First-principles data

Within LDA, Fe3Ni5B4 [Pm] (remark: doubtful: it includes the strain energy of another functional's geometry) is found to have a mixing energy relative to Ni2B and Fe2B in the I4/mcm structure of 59.37 meV/atom.